| Compound | Space group | Case | Method | Near-Fermi-level density of states (DOS, window half-width ≈ 0.4 eV) [states/eV per atom] |
|---|---|---|---|---|
| LuIrAl | P-62m | Sn(Al) center, 16.7% Sn | hybrid DFT (HSE06) | 0.463 |